Simulation summary

| Compound | Symmetry | Case | Functional | Result |
|---|---|---|---|---|
| VGe2 | I4/mmm, no. 139 | +5.4% shear strain between [001] and [110] | r2SCAN meta-GGA | electronic DOS in a window of about ±0.2 eV centered on the Fermi energy 0.416 states/eV per atom; mean carrier speed at the Fermi energy 5.040 10⁵ m/s; strain energy 20.39 meV atom⁻¹; σ_shear 8.273 GPa |
| Ca2CuSi | Amm2 | on the lattice of Ca2IrSi | LAK | electronic DOS in a window of about ±0.2 eV centered on the Fermi energy 0.627 states/eV per atom; mean carrier speed at the Fermi energy 3.624 10⁵ m/s |
| TiPtAuAg | I-4m2 | - | SG4 | electronic DOS in a window of about ±0.2 eV centered on the Fermi energy 0.978 states/eV per atom; mean carrier speed at the Fermi energy 1.587 10⁵ m/s; ħω_p (directional average) 2.194 eV; in-plane Drude plasma frequency 2.525 eV; free-carrier plasma energy in the c direction 1.301 eV; direction-averaged ρλ 24.05 10⁻¹⁶ Ω m² |
| Hf5Se | C2/m, no. 12 | - | DFT-LDA | electronic DOS in a window of about ±0.2 eV centered on the Fermi energy 1.097 states/eV per atom |